Simulation summary

Within PET-OMAD-S (machine-learned potential), Se5 Te3 (Pm-3m, no. 221) (remark: doubtful: the cell and its end members may not have kept one structure) is found to have a ΔE_mix vs. Pm-3m Te and Pm-3m Se of -9.204 meV atom⁻¹.